Computed values

* α-ThSi2-type lanthanum disilicide, (100)-oriented surface: r2SCAN vacuum work function 3.50 eV
* OsIrAl2 [Fm-3m]: r2SCAN density ρ 13.52 g/cm^3, energy above the lowest-energy combination of other phases 3 meV atom⁻¹, cohesive energy Ec 6.39 eV per atom, total DOS at the Fermi energy 0.40 per eV per atom
* VAu5 [Cmmm], (010)-oriented surface: RPBE RPBE-calculated adsorption energy E_ads for OOH 4.36 eV
* Ba2Bi2O5 [P21/c]: r2SCAN, at 0 K, by one route spontaneous polarisation 0 μC/cm²